Simulation summary

GGA-PBEsol predicts that 15R-SiC [R3m] (+0.8% biaxial strain in the (11-20) plane) has a lowest optical phonon at the zone centre (negative if imaginary) of 160.4 cm⁻¹.
r²SCAN gives inverse perovskite OSnSr3 ((001) plane strained biaxially by +1.2%) a density of 4.760 g/cm³, a mean distance to the nearest neighbour of 2.794 Å, a shortest distance from Sn to its first shell of neighbours of 3.649 Å, a longest distance from Sn to its first shell of neighbours of 3.683 Å and a strain normal to the (001) plane of -0.659 %. As measured, unstrained OSnSr3 (perovskite type, Pm-3m) has a density of 4.78 g/cm³.
vdW-DF-cx gives FeMn3Ni2 [P4/mmm, #123] ((110) plane strained biaxially by -1.5%) (remark: doubtful: the cells may be in different spin or electronic states, so their differences needn't come from the stated change) a net moment of 1.98 μB per atom.
r²SCAN predicts that Mo3Nb4Pt [Pmmm, #47] ((001) plane strained biaxially by +3%) has a density of states within about 0.2 eV of the Fermi level of 0.658 states/eV per atom, an energy relative to the unstrained cell of 27.70 meV/atom and a mean in-plane stress, positive in tension of 8.487 GPa.